FeCoPd₂As₂ [P4̄m2, No. 115] by MACE-MPA-0 (machine-learned potential) -> single-crystal elastic constant C44 21.26 GPa, Hill-averaged Poisson ratio 0.397, speed of sound (longitudinal, polycrystalline) 4.812 km s⁻¹, vt (polycrystal) 1.986 km s⁻¹, elastic Debye temperature θD 277.6 K
WFe₅Al₄ [P4/mmm, No. 123] by r²SCAN (remark: doubtful: it relaxed to a cell whose proportions differ from the given one's by over 8%) -> single-crystal elastic constant C44 -47.15 GPa, largest atomic spin magnetic moment 2.325 Bohr magnetons
Mn₈Co [I4/mmm, No. 139] by MACE-MPA-0 (machine-learned potential) (remark: not the ground state) -> single-crystal elastic constant C44 112.3 GPa, Hill-averaged Poisson ratio 0.279, speed of sound (longitudinal, polycrystalline) 5.082 km s⁻¹, vt (polycrystal) 2.812 km s⁻¹, elastic Debye temperature θD 418.2 K
Ti₄NiZn [P4/mmm, No. 123] by PET-OMat-S (machine-learned potential) -> single-crystal elastic constant C44 85.68 GPa, Hill-averaged Poisson ratio 0.317, speed of sound (longitudinal, polycrystalline) 5.681 km s⁻¹, vt (polycrystal) 2.942 km s⁻¹, elastic Debye temperature θD 393.4 K
RbScTl₂Cl₆ [R3, No. 146] by MACE-MPA-0 (machine-learned potential) -> single-crystal elastic constant C44 5.70 GPa, Hill-averaged Poisson ratio 0.356
ordered Cd₀.₂Zn₀.₈Te [I4̄, No. 82] by bond-order (force field) -> single-crystal elastic constant C44 25.51 GPa, Hill-averaged Poisson ratio 0.322, speed of sound (longitudinal, polycrystalline) 3.671 km s⁻¹, vt (polycrystal) 1.880 km s⁻¹, elastic Debye temperature θD 205.0 K
Co₂In₃ [P3̄m1, No. 164] by PET-OMat-S (machine-learned potential) -> single-crystal elastic constant C44 47.75 GPa, Hill-averaged Poisson ratio 0.291, speed of sound (longitudinal, polycrystalline) 4.322 km s⁻¹, vt (polycrystal) 2.348 km s⁻¹, elastic Debye temperature θD 297.9 K
Ti₄TaRu₃Cu₂ [R3m, No. 160] by PET-OMAD-S (machine-learned potential) -> single-crystal elastic constant C44 32.29 GPa, Hill-averaged Poisson ratio 0.401, speed of sound (longitudinal, polycrystalline) 4.989 km s⁻¹, vt (polycrystal) 2.033 km s⁻¹, elastic Debye temperature θD 281.7 K
FeCo₄Ni₄ [I4/mmm, No. 139] by EAM (force field) -> single-crystal elastic constant C44 110.1 GPa, Hill-averaged Poisson ratio 0.325, speed of sound (longitudinal, polycrystalline) 5.473 km s⁻¹, vt (polycrystal) 2.788 km s⁻¹, elastic Debye temperature θD 417.2 K
TaCu₂ [P6/mmm, No. 191] by PET-OMat-S (machine-learned potential) -> single-crystal elastic constant C44 58.48 GPa, Hill-averaged Poisson ratio 0.277, speed of sound (longitudinal, polycrystalline) 4.829 km s⁻¹, vt (polycrystal) 2.680 km s⁻¹, elastic Debye temperature θD 370.3 K
MgZr₂In [I4/mmm, No. 139] by PET-OMat-S (machine-learned potential) -> single-crystal elastic constant C44 70.29 GPa, Hill-averaged Poisson ratio 0.316, speed of sound (longitudinal, polycrystalline) 4.398 km s⁻¹, vt (polycrystal) 2.279 km s⁻¹, elastic Debye temperature θD 271.5 K
CdSn₃Se₄ [R3̄m, No. 166] by PBEsol -> single-crystal elastic constant C44 30.64 GPa, Hill-averaged Poisson ratio 0.316, speed of sound (longitudinal, polycrystalline) 3.802 km s⁻¹, vt (polycrystal) 1.971 km s⁻¹, elastic Debye temperature θD 223.6 K